Computed values

We ran r2SCAN on PtZn2Si in No. 194 (remark: doubtful: the k-mesh, or the interpolation on it, may be too coarse) and found that its density of states within about 0.2 eV of the Fermi level is 0.207 states/eV per atom.

We ran EAM (force field) on W2MoCo in No. 166 and found that its shear modulus (Hill average) is 52.18 GPa, its Young's modulus (Hill average) is 141.9 GPa, its elastic constant C11 is 255.9 GPa, its elastic constant C12 is 133.7 GPa, its elastic constant C13 is 111.3 GPa and its elastic constant C33 is 293.5 GPa.

When Cu2Cr3TaS8 in No. 166 is calculated with r2SCAN (remark: not the ground state), the bulk modulus is 98 GPa.

When Sr2MnBr6 in R-3 is calculated with LDA, the largest spin moment on one atom is 4.267 μB.

We ran PBEsol+D3 on Zn2SSe in No. 115 and found that its computed smallest direct gap is 1.488 eV.

We ran r²SCAN+D3(BJ) on CBr4N2S3 in Pna21 (at 3 GPa) and found that its lattice constant a is 7.245 Å, its lattice constant b is 12.10 Å, its lattice constant c is 9.347 Å, its density is 3.694 g/cm³, its mean distance to the nearest neighbour is 1.883 Å and its shortest distance from Br to its first shell of neighbours is 2.215 Å.

We ran r2SCAN on TlGaF6 in No. 148 and found that its electron effective mass is 0.57 electron masses.

When Sc3CoPb3Ge2 in No. 189 is calculated with PET-OMat-S (machine-learned potential), the volume is 21.6 Å³ per atom.

We ran PBEsol on Cd5STe4 in C2/m and found that its density of states within about 0.2 eV of the Fermi level is 0.314 states/eV per atom.

When TiNbN2 in No. 123 (+0.8% isotropic strain within the (001) plane) is calculated with LAK, the density of states within about 0.2 eV of the Fermi level is 0.465 states/eV per atom and the mean Fermi velocity is 7.900 10⁵ m/s.

We ran optPBE-vdW on Y2RuZnC in P4/mmm (-1% biaxial strain in the (100) plane) and found that its density of states within about 0.2 eV of the Fermi level is 0.327 states/eV per atom, its energy relative to the unstrained cell is 4.008 meV/atom and its mean in-plane stress, positive in tension is -3.364 GPa.

When SnSi5C6 in R3 (-3% uniaxial strain along [0001]) is calculated with GFN1-xTB (tight binding), the hole mass (harmonic mean over directions) is 0.905 m_e, the energy relative to the unstrained cell is 13.67 meV/atom and the uniaxial stress, positive in tension is -12.62 GPa.

We ran HSE06 on YGaO3 in No. 221 (in the unit cell of LaGaO3) and found that its computed smallest direct gap is 4.871 eV and its hole mass (harmonic mean over directions) is 0.801 m_e.

When Sc2Co3Si in No. 194 is calculated with LDA (remark: doubtful: it includes the strain energy of another functional's geometry), the formation energy is -0.71 eV per atom.

When Co3CuAg4 in No. 123 is calculated with PBEsol, the density of states within about 0.2 eV of the Fermi level is 1.029 states/eV per atom, the spin polarisation near the Fermi level is -72.84 % and the largest spin moment on one atom is 1.763 μB.

When HfZr2Si2 in No. 156 is calculated with PBEsol, the volume is 21.1 Å³ per atom.

We ran PBEsol on Ta4RhCu3Al4 in No. 38 (at 10 GPa) and found that its volume is 13.8 Å³ per atom.

When Ga2SeSTe in No. 9 ([010]–[001] shear strain: +4.5%) is calculated with HSE06 (remark: doubtful), the electron effective mass is 0.38 electron masses.

When V8FeCoZn2 in No. 139 is calculated with r2SCAN (remark: doubtful), the magnetic moment is 0.17 μB per atom.

We ran rev-vdW-DF2 on TeBr4 in I41/amd and found that its electron effective mass is 0.80 electron masses.

We ran PBEsol on Be2Si2P3Sb in No. 5 (remark: without LO-TO splitting) and found that its highest zone-center phonon is 592 cm⁻¹.

We ran PBEsol on a two-dimensional (2D) nanosheet of H2CoO2 (up-up-down spin configuration) and found that its magnetic moment is 0.20 μB per atom.

We ran RPA@r²SCAN on ScZn2SbO6 in No. 146 (remark: doubtful: it includes the strain energy of another functional's geometry) and found that its formation energy is -2.24 eV per atom.

When CsCl-type AgSc is calculated with MACE-MPA-0 (machine-learned potential) (remark: without LO-TO splitting), the highest zone-center phonon is 142 cm⁻¹.